DFT results

[r²SCAN+rVV10] Hf2ZrTiO8 (hafnium zirconium titanium oxide) (space group P1) (remark: doubtful: it includes the strain energy of another functional's geometry): energy of mixing ΔE_mix (reference states: HfTiO4 and HfZrO4, both in space group P21) = 2.243 meV/atom